DFT results

tetragonal NbFeIr2 [P4/mmm], Nb-site Ta, 1 out of 8 / DFT (PBEsol) / lattice constant a: 3.831 Å / lattice constant c: 3.770 Å / mean distance from the doped site to its 12 nearest neighbours: 2.695 Å / change in volume per atom: 0.017 %
orthorhombic BaPbHf2O6 [Amm2], Hf-site In, 1 out of 6 / DFT (r2SCAN) / lattice constant a: 8.331 Å / lattice constant b: 5.904 Å / lattice constant c: 5.939 Å / mean distance from the doped site to its 6 nearest neighbours: 2.153 Å / change in volume per atom: 0.997 %
rhombohedral Mg3Zn8Al [R3m], Al-site Sn, 1 out of 4 / DFT (r2SCAN) / lattice constant a: 5.145 Å / lattice constant c: 25.23 Å / mean distance from the doped site to its 16 nearest neighbours: 3.101 Å / change in volume per atom: 1.466 %
D019 Ti3In [P63/mmc] / DFT (r2SCAN) / lattice constant a: 5.899 Å / lattice constant c: 4.773 Å [measured: a = 5.92 Å (D0_19 (Ni3Sn type), 298 K, X-ray diffraction)]
orthorhombic Ba2PdCu3Sb4 [C222] / DFT (r2SCAN) / lattice constant a: 6.656 Å / lattice constant b: 6.701 Å / lattice constant c: 10.70 Å
tetragonal FeCuO [P4/nmm] / DFT (PBEsol) (remark: not the ground state) / lattice constant a: 2.706 Å / lattice constant c: 8.390 Å / density: 7.319 g/cm³ / mean distance to the nearest neighbour: 2.105 Å / shortest distance between two atoms: 1.973 Å
orthorhombic La7Pt2Te2 [Imm2] / DFT (r2SCAN) / lattice constant a: 4.151 Å / lattice constant b: 16.77 Å / lattice constant c: 10.15 Å
Ti2AlN MAX phase / DFT (r2SCAN) / lattice constant a: 2.976 Å / lattice constant c: 13.63 Å [measured: a = 2.989, c = 13.614 Å (211 MAX phase)]
rock-salt ZnO [Fm-3m], Si substituting for Zn, 1 in 16 / DFT (r2SCAN) / lattice constant a: 4.304 Å / mean distance from the doped site to its 6 nearest neighbours: 1.828 Å / change in volume per atom: 1.939 %
monoclinic Na5NpO6 [C2/m], Na-site Mg (site 3 of 3), 1 out of 15 / DFT (PBEsol) / lattice constant a: 5.715 Å / lattice constant b: 9.844 Å / lattice constant c: 5.743 Å / mean distance from the doped site to its 6 nearest neighbours: 2.175 Å / change in volume per atom: -2.051 %
hexagonal TiWMo2Co12 [P-6m2], Mo-site Ta, 1 out of 6 / DFT (r2SCAN) / lattice constant a: 5.052 Å / lattice constant c: 8.107 Å / mean distance from the doped site to its 12 nearest neighbours: 2.553 Å / change in volume per atom: 0.377 %
trigonal NaSrLaF6 [P3], F-site O (next to 8 F, 1 La, 1 Na and 2 Sr), O doping level: 5.56% / hybrid DFT (HSE06) / lattice constant a: 6.247 Å / lattice constant c: 3.850 Å / mean distance from the doped site to its 12 nearest neighbours: 2.799 Å / change in volume per atom: 0.697 %